First-principles data

| crystal | case | functional | remark | result |
|---|---|---|---|---|
| polar orthorhombic (Pca21) Hf0.5Zr0.5O2 with Al on 6.25% of the cation sites, Ti on 3.12% of the cation sites and compensating vacancies on 1.56% of the O sites | stress-free, one quasi-random Zr15Hf14Al2TiO63 cell | r2SCAN+rVV10 | - | CN_eff(Al) 5.0; mean bond length at Al sites 1.905 Å; CN_eff(Hf) 6.6; mean bond length at Hf sites 2.124 Å; CN_eff(Zr) 6.5; mean bond length at Zr sites 2.133 Å |
| Al-P co-doped Pbcn HfO₂ (9.38 cat.% Al, 9.38 cat.% P) | fully relaxed Hf₂₆Al₃P₃O₆₄ supercell, one special quasi-random structure | r2SCAN+rVV10 | - | CN_eff(Al) 4.7; mean bond length at Al sites 1.876 Å; CN_eff(Hf) 5.9; mean bond length at Hf sites 2.086 Å; CN_eff(P) 5.5; mean bond length at P sites 1.704 Å |
| boron and gadolinium co-doped AlN, rocksalt phase, at 4.17% and 4.17% of the cation sites, respectively | fully relaxed Al₄₄B₂Gd₂N₄₈ supercell, one special quasi-random structure | r2SCAN+rVV10 | - | CN_eff(Al) 5.7; mean bond length at Al sites 2.025 Å; CN_eff(Gd) 6.0; mean bond length at Gd sites 2.246 Å; CN_eff(B) 3.0; mean bond length at B sites 1.490 Å |
| wurtzite AlN with Li on 8.33% of the cation sites and Ta on 8.33% of the cation sites | stress-free, one quasi-random Al40Li4Ta4N48 cell | r2SCAN+rVV10 | - | CN_eff(Al) 3.9 |
| strontium and zirconium co-doped AlN, rocksalt phase, at 8.33% and 8.33% of the cation sites, respectively | fully relaxed Al₄₀Sr₄Zr₄N₄₈ supercell, one special quasi-random structure | r2SCAN+rVV10 | - | CN_eff(Al) 5.2; mean bond length at Al sites 2.029 Å; CN_eff(Zr) 5.7; mean bond length at Zr sites 2.172 Å; CN_eff(Sr) 5.9; mean bond length at Sr sites 2.380 Å |
| sphalerite-type Al₀.₆₇Sc₀.₃₃N with 4.17% Si occupancy of the cation sites and 4.17% C occupancy of the anion sites | fully relaxed Al₃₀Sc₁₆Si₂C₂N₄₆ supercell, one special quasi-random structure | r2SCAN+rVV10 | - | CN_eff(Al) 4.0; mean bond length at Al sites 1.915 Å; CN_eff(Sc) 4.0; mean bond length at Sc sites 2.074 Å; CN_eff(Si) 4.0; mean bond length at Si sites 1.815 Å |
| AlN, layered hexagonal, buckling suppressed by constraint, cation-site dopants Ca (16.7%) and Hf (16.7%) | in-plane lattice fixed to that of wurtzite (0001) at -2% biaxial strain, one Al₃₂Ca₈Hf₈N₄₈ special quasirandom structure | r2SCAN+rVV10 | - | CN_eff(Al) 3.4; mean bond length at Al sites 1.823 Å; CN_eff(Ca) 4.2; mean bond length at Ca sites 2.203 Å; CN_eff(Hf) 4.1; mean bond length at Hf sites 2.033 Å |
| Al-doped anatase TiO₂ with 2 Al substituting for Ti and 1 oxygen vacancy per 32 formula units | lowest-energy configuration found, relaxed to zero stress, space group C2/m | r2SCAN+rVV10 | not checked against measurements | CN_eff(Al) 4.9; largest deviation of Al from its ideal lattice site 0.34 Å; largest deviation of O from its ideal lattice site 1.22 Å |
| Sr-Hf codoped zincblende AlN with 4.17% and 4.17% of the cations replaced, respectively | fully relaxed Al₄₄Sr₂Hf₂N₄₈ supercell, one special quasi-random structure | r2SCAN+rVV10 | - | CN_eff(Al) 4.0; mean bond length at Al sites 1.900 Å; CN_eff(Hf) 4.0; mean bond length at Hf sites 2.036 Å; CN_eff(Sr) 4.0; mean bond length at Sr sites 2.325 Å |
| layered hexagonal (held flat) Al0.75Sc0.25N with Zr on 6.25% of the cation sites and compensating vacancies on 2.08% of the cation sites | clamped to the wurtzite phase's (0001) plane at 0% biaxial strain, one quasi-random Al32Sc12Zr3N48 cell | r2SCAN+rVV10 | - | CN_eff(Al) 3.6; mean bond length at Al sites 1.864 Å; CN_eff(Sc) 4.3; mean bond length at Sc sites 2.053 Å; CN_eff(Zr) 4.5; mean bond length at Zr sites 2.053 Å |
| Al-Mo co-doped Pbcn HfO₂ (12.5 cat.% Al, 6.25 cat.% Mo) | fully relaxed Hf₂₆Al₄Mo₂O₆₄ supercell, one special quasi-random structure | r2SCAN+rVV10 | - | CN_eff(Al) 5.4; mean bond length at Al sites 1.934 Å; CN_eff(Hf) 5.7; mean bond length at Hf sites 2.072 Å; CN_eff(Mo) 5.0; mean bond length at Mo sites 1.872 Å |